Calculated properties

(0001) face of bare cobalt, ordered monolayer of the amine C12H27N (R-NH2 → RNH2*, R = dodecyl), 4.76 molecules/nm², 1 per cell
functional: r²SCAN+rVV10 on rev-vdW-DF2 geometries
remark: not checked against measurements; uncertain by about 0.2 μB
coating-induced spin moment change of the ferromagnetic slab: 0.0 μB per molecule